{"compound": "thermal ALD of Rh on Rh(211) using CpRh(COD) and N₂H₄", "system": "doses: 10 Pa for 2 s then 100 Pa for 10 s, with 5 s purges, cod: 1,5-cyclooctadiene", "method": "a mean-field microkinetic model on r2SCAN+rVV10//rev-vdW-DF2 (worse than guessing on published processes)", "remark": "this model missed its lab check; every site acts as a step edge in the model; the precursor already loosens a ligand as it lands; the model has no sink for the precursor's carbon, so any that stays limits growth; the slab's lower magnetic state isn't used; self-limited growth", "net Rh growth per cycle (400 °C) [atoms/nm²]": 1.2}